Simulation summary

amorphous SiO2 with 4.1 OH per nm², reaction O-[C4H12NSi]* + MoF6 → O-MoF5* + [C4H12NSi]F at a full inhibitor layer of bis(dimethylamino)dimethylsilane (bound by SiMe2(NMe2)2 + H* → SiC4H12N* + C2H7N; 2.1 per nm²), 1.45 nm² cell, gas at 10 Pa by transition-state theory on optB88-vdW//r²SCAN+rVV10 (remark: not checked against measurements; its electronic state is in doubt; one patch of a glass that a learned potential made; the slab has a lower form; with estimated vibrations) => log₁₀ of the net reaction rate per surface site (s⁻¹) at 250 °C, side reactions ignored -13.6, log₁₀ of the net reaction rate per surface site (s⁻¹) at 400 °C, side reactions ignored -10.7, log₁₀ of the net reaction rate per surface site (s⁻¹) at 550 °C, side reactions ignored -8.8
Ru(0001)-(2×2)-O (0.25 ML, hcp sites), reaction Ru(EtCp)2 → Ru(EtCp)* + EtCp* (Ru(EtCp)2 = bis(ethylcyclopentadienyl)ruthenium), 1.01 nm² cell, gas at 10 Pa by transition-state theory on rev-vdW-DF2//r²SCAN+rVV10 (remark: this method missed its lab check on sticking probabilities; a structure isn't fully relaxed; crowded by its periodic images; the product can fall back, so it assumes a further step that takes 1 s; the saddle may be that of another motion; with estimated vibrations) => log₁₀ of the net reaction rate per surface site (s⁻¹) at 150 °C, side reactions ignored -6.6, log₁₀ of the net reaction rate per surface site (s⁻¹) at 250 °C, side reactions ignored -5.8, log₁₀ of the net reaction rate per surface site (s⁻¹) at 350 °C, side reactions ignored -7.0, log₁₀ of the net reaction rate per surface site (s⁻¹) at 450 °C, side reactions ignored -7.9